First-principles data

Pt2Al3 (P-3m1), -1.6% biaxial strain in the (0001) plane by DFT (PBEsol) => strain normal to the (0001) plane 1.331 %
W3MoS8 (Pm) by PBE+D3(BJ) => density of states within about 0.4 eV of the Fermi level 0.304 states/eV per atom
SnSi3CGe3 (#8) by SCAN => theoretical band gap 0.4 eV
KMoO4 (I41/a) by PET-OMat-S (machine-learned potential) (remark: without LO-TO splitting) => top optical phonon 799 cm-1